Calculated properties

SevenNet-l3i5 (machine-learned potential) gives O6PbSnTi2 in Pmm2, orthorhombic a lowest zone-centre optic mode frequency (negative when imaginary) of -109.2 cm^-1. MACE-MPA-0 (machine-learned potential) predicts that AuPdSn8 in C222, orthorhombic (uniaxially strained by +1.5% along [010]) has an energy relative to the unstrained structure of 0.732 meV atom⁻¹ and an applied uniaxial stress (σ > 0 for tension) of 0.615 GPa. PBEsol predicts that Cu2TaZr in P4mm, tetragonal (2 GPa) has a (V − V0)/V0 of -1.187 %. PBE predicts that HfMg2S6Zr in R3, rhombohedral has an average volume per atom of 21.2 Å³ per atom.